Computed values

monoclinic Hf₂ZrSnSe₈ (P2/m), Sn_{Hf}⁰ (site 2 of 2), simulation box of 24 atoms
functional: rVV10
average outward displacement of the defect's nearest neighbors: 0.068 Å
max. displacement of host atoms: 0.071 Å

rhombohedral V₂Co₃NiSi₆ (R3m), v_{Si}⁰ (site 3 of 6), simulation box of 36 atoms
functional: r²SCAN
average outward displacement of the defect's nearest neighbors: -0.104 Å
max. displacement of host atoms: 0.218 Å

orthorhombic Mg₃Au₂In (Pmc2₁), V_{Au}⁰ (next to 1 In and 8 Mg), simulation box of 24 atoms
functional: r²SCAN
average outward displacement of the defect's nearest neighbors: 0.055 Å
max. displacement of host atoms: 0.392 Å

tetragonal SrLaTi₂O₆ (I4̄2m), V_{O}⁰ (4-fold site), simulation box of 40 atoms
functional: r²SCAN
average outward displacement of the defect's nearest neighbors: 0.001 Å
max. displacement of host atoms: 0.228 Å

Ge3Si2 (I41/amd), neutral Si-on-Ge antisite (next to 4 Ge), 30-atom cell
functional: r²SCAN
average outward displacement of the defect's nearest neighbors: -0.039 Å
max. displacement of host atoms: 0.039 Å

hexagonal MoP (P6₃/mmc), Mo_{P}⁰, +1% biaxial strain in the (0001) plane, 36-atom supercell
functional: PBEsol
average outward displacement of the defect's nearest neighbors: 0.156 Å
max. displacement of host atoms: 0.314 Å

hexagonal W₂MoCrN₄ (P6̄m2), V_{N}⁰ (next to 3 Cr and 3 W), simulation box of 32 atoms
functional: r²SCAN
average outward displacement of the defect's nearest neighbors: 0.011 Å
max. displacement of host atoms: 0.166 Å

cubic ordered NbW₀.₅Mo₀.₅ (F4̄3m), V_{Nb}⁰ (next to 4 Nb and 4 W), simulation box of 32 atoms
functional: r²SCAN
average outward displacement of the defect's nearest neighbors: -0.076 Å
max. displacement of host atoms: 0.133 Å

rhombohedral ordered Sc₀.₈In₀.₂N (R3̄m), V_{Sc}⁰ (site 2 of 2), simulation box of 30 atoms
functional: r²SCAN
average outward displacement of the defect's nearest neighbors: 0.160 Å
max. displacement of host atoms: 0.172 Å

tetragonal In₅N₂P₂Sb (I4̄m2), V_{N}⁰, simulation box of 30 atoms
functional: r²SCAN
average outward displacement of the defect's nearest neighbors: -0.064 Å
max. displacement of host atoms: 0.368 Å

monoclinic Pt₇PdGe₂Si₆ (Pm), V_{Ge}⁰ (next to 6 Pt and 2 Si), simulation box of 32 atoms
functional: r²SCAN
average outward displacement of the defect's nearest neighbors: -0.038 Å
max. displacement of host atoms: 0.138 Å

HfCoAl5 (P4/mmm), neutral Hf vacancy, 28-atom cell
functional: r²SCAN
average outward displacement of the defect's nearest neighbors: -0.049 Å
max. displacement of host atoms: 0.055 Å

orthorhombic Nb₇Mo₅ (Cmmm), V_{Mo}⁰ (next to 4 Mo and 4 Nb), simulation box of 24 atoms
functional: r²SCAN
average outward displacement of the defect's nearest neighbors: -0.019 Å
max. displacement of host atoms: 0.073 Å

RbCrSnSe4 (Pm), neutral Se vacancy (site 2 of 4), 28-atom cell
functional: r²SCAN
average outward displacement of the defect's nearest neighbors: 0.085 Å
max. displacement of host atoms: 1.819 Å

monoclinic In₂GeSiO₇ (Cm), V_{Ge}⁰, simulation box of 44 atoms
functional: HSE06
average outward displacement of the defect's nearest neighbors: 0.080 Å
max. displacement of host atoms: 0.371 Å

triclinic TiSn₃S₅Se₃ (P1), V_{S}⁰ (site 5 of 5), simulation box of 24 atoms
functional: r2SCAN+D3(BJ)
average outward displacement of the defect's nearest neighbors: 0.101 Å
max. displacement of host atoms: 0.267 Å

HgZn4S2Te3 (Cm), neutral S-on-Te antisite (next to 1 Hg and 3 Zn), 30-atom cell
functional: HSE06
average outward displacement of the defect's nearest neighbors: -0.218 Å
max. displacement of host atoms: 0.234 Å

NbW3Si8 (P4/mmm), neutral W vacancy (site 2 of 2), 48-atom cell
functional: r²SCAN
average outward displacement of the defect's nearest neighbors: -0.042 Å
max. displacement of host atoms: 0.052 Å

orthorhombic Fe₄PdNi₅ (Pmmm), V_{Fe}⁰ (next to 3 Fe, 8 Ni and 1 Pd), simulation box of 40 atoms
functional: r²SCAN
average outward displacement of the defect's nearest neighbors: -0.043 Å
max. displacement of host atoms: 0.237 Å

monoclinic ordered In₀.₂Ga₀.₈As₀.₂Sb₀.₈ (Cm), V_{Ga}⁰ (site 2 of 4), simulation box of 30 atoms
functional: r²SCAN
average outward displacement of the defect's nearest neighbors: -0.300 Å
max. displacement of host atoms: 0.580 Å

hexagonal HfV₆P₄ (P6̄m2), v_{P}⁰ (9-fold site), simulation box of 33 atoms
functional: r²SCAN
average outward displacement of the defect's nearest neighbors: -0.120 Å
max. displacement of host atoms: 0.182 Å

monoclinic Na₂BiSbTe₄ (P2/m), V_{Bi}⁰, simulation box of 32 atoms
functional: r²SCAN
average outward displacement of the defect's nearest neighbors: 0.017 Å
max. displacement of host atoms: 0.146 Å

rhombohedral SrAsH (R3m), V_{As}⁰, simulation box of 36 atoms
functional: r²SCAN
average outward displacement of the defect's nearest neighbors: -1.435 Å
max. displacement of host atoms: 1.435 Å

trigonal BiSb₅Se₃Te₆ (P3m1), Se_{Te}⁰ (site 5 of 6), simulation box of 45 atoms
functional: r2SCAN+D3(BJ)
average outward displacement of the defect's nearest neighbors: -0.071 Å
max. displacement of host atoms: 0.074 Å

triclinic Sc₂Te₃ (P1̄), V_{Te}⁰ (5-fold site), simulation box of 30 atoms
functional: r²SCAN
average outward displacement of the defect's nearest neighbors: 0.153 Å
max. displacement of host atoms: 0.188 Å

orthorhombic Sc₆Ru₅Co (Immm), Co_{Ru}⁰ (site 2 of 3), simulation box of 24 atoms
functional: r²SCAN
average outward displacement of the defect's nearest neighbors: -0.006 Å
max. displacement of host atoms: 0.019 Å

triclinic AgC₄NH₃I (P1̄), V_{I}⁰, simulation box of 60 atoms
functional: r2SCAN+D3(BJ)
average outward displacement of the defect's nearest neighbors: 0.447 Å
max. displacement of host atoms: 0.938 Å

tetragonal AgGaAl₅ (P4/mmm), V_{Ga}⁰, simulation box of 28 atoms
functional: r²SCAN
average outward displacement of the defect's nearest neighbors: -0.042 Å
max. displacement of host atoms: 0.092 Å

In6P5As (C2), neutral As-on-P antisite (site 3 of 3), 36-atom cell
functional: r²SCAN
average outward displacement of the defect's nearest neighbors: 0.061 Å
max. displacement of host atoms: 0.061 Å

trigonal WMoCr (P3m1), V_{Cr}⁰ (next to 3 Cr, 5 Mo and 6 W), simulation box of 36 atoms
functional: r²SCAN
average outward displacement of the defect's nearest neighbors: -0.015 Å
max. displacement of host atoms: 0.037 Å

orthorhombic ordered Sn₀.₇₅Ge₀.₂₅O₂ (Pmmm), V_{O}⁰ (site 1 of 4), simulation box of 24 atoms
functional: r²SCAN
average outward displacement of the defect's nearest neighbors: -0.037 Å
max. displacement of host atoms: 0.119 Å

rhombohedral Ag₂Cr₃TaS₈ (R3̄m), V_{Cr}⁰, simulation box of 28 atoms
functional: r²SCAN
average outward displacement of the defect's nearest neighbors: 0.116 Å
max. displacement of host atoms: 0.254 Å